DFT results

Crystal  Space group  Case  Theory  Remark  Result
Pb6Se5  C2/m  In substituting for Pb (site 2 of 2), 1 in 18  DFT-r2SCAN  doubtful: the cells may differ in a second way, such as a distortion that only some of them made, so their differences needn't come from the stated change  a 7.423 Å; unit cell dimension b 12.91 Å; cell parameter along the c axis 7.496 Å; mean dopant–neighbour distance over the 5 closest atoms 3.193 Å; ΔV/V (per-atom volumes) 0.600 %
ordered Ga0.5Al0.5P0.75Sb0.25  Pm, no. 6  substitutional Se on the Sb site, 1 out of 4  DFT-r2SCAN  -  a 5.612 Å; unit cell dimension b 3.942 Å; cell parameter along the c axis 7.941 Å; mean dopant–neighbour distance over the 4 closest atoms 2.556 Å; ΔV/V (per-atom volumes) -1.460 %
Zr8N2O  C2/m, no. 12  -  DFT-r2SCAN  -  a 10.29 Å; unit cell dimension b 7.686 Å; cell parameter along the c axis 4.879 Å; volumetric mass density 6.658 g/cm3; average nearest-neighbor distance ⟨dNN⟩ 2.213 Å; conventional unit-cell parameter β 91.24 degrees
In2GaBP4  Pm, no. 6  -  DFT-r2SCAN  -  a 6.680 Å; unit cell dimension b 3.861 Å; cell parameter along the c axis 6.781 Å